According to rev-vdW-DF2, the dissociation of adsorbed OC(O)CC(O)CF2O into adsorbed OC(O)CC(O)CFO and F on Cu(111) has a transition-state C–F bond length for the bond being broken of 1.60 angstrom, an imaginary frequency of the transition state (magnitude, rigid slab) of 59 1/cm, a net Bader charge of the adsorbate at the transition state of -2.11 e and a ZPE(TS) − ZPE(reactant state) of -0.03 eV.
According to rev-vdW-DF2, the dissociation of adsorbed CF2O into adsorbed CFO and F on W(110) (remark: the saddle is mainly another motion than the bond's breaking) has a transition-state C–F bond length for the bond being broken of 1.39 angstrom, an imaginary frequency of the transition state (magnitude, rigid slab) of 49 1/cm, a net Bader charge of the adsorbate at the transition state of -1.04 e and a ZPE(TS) − ZPE(reactant state) of 0.02 eV.